Computed values

1. CoSi4 [P3_121], nickel substitutional on cobalt, on 1 of 6 sublattice sites: SevenNet-0 (machine-learned potential) substitutional energy 0.47 eV
2. Ag3VTe4 [Pmn21], Br substituting for Te (site 3 of 3), 1 in 16: r2SCAN+D3(BJ) (remark: doubtful: it includes the strain energy of another functional's geometry) substitutional energy -1.06 eV
3. In2NP [P3m1], Zr substituting for In (site 2 of 6), 1 in 18: PBEsol (remark: doubtful) substitutional energy -1.67 eV
4. Ba2LaTi3O9 [P2/m], Nb substituting for Ti (site 2 of 2), 1 in 6: r2SCAN+D3(BJ) substitutional energy 1.84 eV
5. KRhTe2 [R3m], platinum substitutional on rhodium, on 1 of 7 sublattice sites: rVV10 (remark: doubtful: it includes the strain energy of another functional's geometry) substitutional energy 0.45 eV
6. AsP [P2_1/m], germanium substitutional on arsenic, on 1 of 16 sublattice sites: HSE06+D3(BJ) (remark: doubtful: it includes the strain energy of another functional's geometry) substitutional energy 0.18 eV
7. CuAlTe2 [I-42d], Mo substituting for Al, 1 in 8: PBEsol (remark: doubtful) substitutional energy 3.06 eV
8. Hf4GeC2Bi [P-6m2], Sb substituting for Ge, 1 in 4: PBEsol substitutional energy 0.21 eV
9. In3GaO6 [R-3], Sn substituting for Ga (site 1 of 2), 1 in 4: r2SCAN-L (remark: doubtful: it includes the strain energy of another functional's geometry) substitutional energy 1.40 eV
10. GaAlBAs3 [Pm], Si substituting for As (site 6 of 6), 1 in 24: PBEsol substitutional energy 0.71 eV
11. Bi6TeO12 [R-3], sulfur substitutional on oxygen (next to 1 Te), on 1 of 24 sublattice sites: HSE06 substitutional energy 2.42 eV
12. MgCdZn2O4 [Pmm2], mercury substitutional on zinc, on 1 of 8 sublattice sites: SCAN+rVV10 (remark: doubtful: it includes the strain energy of another functional's geometry) substitutional energy 2.91 eV
13. Hf3Cu4Si2 [P-62m], cobalt substitutional on copper (12-fold site), on 1 of 12 sublattice sites: HSE06 substitutional energy 0.54 eV
14. Fr3K2AgSb2 [R-3m], phosphorus substitutional on antimony, on 1 of 8 sublattice sites: BEEF-vdW (remark: doubtful: it includes the strain energy of another functional's geometry) substitutional energy 0.77 eV
15. alpha-P3N5 [C2/c], oxygen substitutional on nitrogen (site 2 of 3), on 1 of 20 sublattice sites: MACE-MPA-0 (machine-learned potential) substitutional energy -1.91 eV
16. V7Pt [Im-3m], aluminum substitutional on platinum, on 1 of 4 sublattice sites: r2SCAN substitutional energy 1.32 eV
17. Sc4InAlN6 [Pmm2], Sb substituting for N (site 1 of 6), 1 in 24: SevenNet-0 (machine-learned potential) substitutional energy 6.37 eV
18. MoAl4 [Cm], Ge substituting for Al (site 1 of 7), 1 in 24: WC (remark: doubtful: it includes the strain energy of another functional's geometry) substitutional energy 0.16 eV
19. beta1-Cu3Al, scandium substitutional on aluminum, on 1 of 8 sublattice sites: PBEsol substitutional energy 0.44 eV
20. ordered Hf0.5Zr0.5B2 [P6/mmm], titanium substitutional on zirconium, on 1 of 4 sublattice sites: rev-vdW-DF2 (remark: doubtful: it includes the strain energy of another functional's geometry) substitutional energy 0.25 eV
21. Co2Al5 [P6_3/mmc], copper substitutional on cobalt (6-fold site), on 1 of 8 sublattice sites: PET-OMat-S (machine-learned potential) substitutional energy 1.23 eV
22. LaPdNi3B [P6/mmm], cobalt substitutional on nickel, on 1 of 18 sublattice sites: LDA (remark: doubtful: it includes the strain energy of another functional's geometry) substitutional energy 0.15 eV
23. Co2AlSi2 [P-3m1], zinc substitutional on aluminum, on 1 of 9 sublattice sites: HSE06 substitutional energy 1.28 eV
24. LiFeW2O8 [C2/c], Sn substituting for Fe, 1 in 4: PBEsol (remark: not the ground state; doubtful: two programs disagree under PBEsol) substitutional energy -1.38 eV
25. Ti2C [I4_1/amd], copper substitutional on titanium, on 1 of 16 sublattice sites: r2SCAN (remark: doubtful: it includes the strain energy of another functional's geometry) substitutional energy 2.88 eV
26. Ca3Ga5 [P2_1/m], germanium substitutional on gallium (site 1 of 3), on 1 of 20 sublattice sites: PET-OMAD-S (machine-learned potential) substitutional energy -0.38 eV
27. B2 RuAl, molybdenum substitutional on aluminum, on 1 of 16 sublattice sites: MACE-MPA-0 (machine-learned potential) substitutional energy 0.57 eV
28. TaS2H [R3m], phosphorus substitutional on sulfur (site 1 of 2), on 1 of 14 sublattice sites: r2SCAN+D3(BJ) substitutional energy 2.61 eV
29. Ba2CdPoO6 [Fm-3m], P substituting for Po, 1 in 4: LDA (remark: doubtful: it includes the strain energy of another functional's geometry) substitutional energy -4.34 eV
30. ZrPd3Ge2 [Pmc2_1], sodium substitutional on zirconium, on 1 of 4 sublattice sites: SevenNet-0 (machine-learned potential) substitutional energy 1.56 eV
31. HfTi4C5 [R-3m], W substituting for Hf, 1 in 4: PET-OMAD-S (machine-learned potential) substitutional energy 0.94 eV
32. GaVO4 [Cmcm], tin substitutional on gallium, on 1 of 6 sublattice sites: r2SCAN substitutional energy 1.86 eV